Simulation summary

compound & space group & method & formation energy [eV per atom] \\
\hline
rhombohedral Ag2BiCr3O8 & No. 166 & PBE+U & -1.64 \\